According to r2SCAN+rVV10, a free-standing 2D crystal of WMoO6 (space group Amm2) (1-layer) (remark: doubtful) has an ionisation energy of 9.0 eV.